| Crystal | Method | Remark | Enthalpy barrier at 298 K with respect to the free reactants on the singlet potential energy surface [kJ/mol] |
|---|---|---|---|
| the gas-phase protolysis SnCl2 + HCOOH → Sn(HCOO)Cl + HCl | ωB97M-V//ωB97X-D3(BJ) | this method missed its lab check on activation energies | -0.4 |